At the HSE06 level, an O vacancy near the interface of SiO$_2$ on the polar faces of 4H-SiC (3.5 Å into the amorphous SiO2 from interface 1, the Si face, (0001), of 4H-SiC against SiO2, total charge 0, reaction: Si-Si + a free H atom → Si• + H-Si, or a bridge of H) (remark: one path at one site in one model; the start is hardly a minimum; the reactants have a lower arrangement; not checked against measurements) shows a forward barrier height of 0.02 eV.